Simulation summary

## Sr3VSi2O8 (P-3m1), neutral Sr vacancy (23-fold site), 42-atom cell
DFT-PBEsol results
total spin moment m<sub>s</sub> of the cell: 7 Bohr magnetons

## wolframite-type nickel molybdate, F-on-O substitution (FO) (next to 1 Mo and 2 Ni), 1 in 16
vdW-DF2 results
remark: not the ground state
total spin moment m<sub>s</sub> of the cell: 7 Bohr magnetons
maximum atom-resolved spin moment: 1.446 Bohr magnetons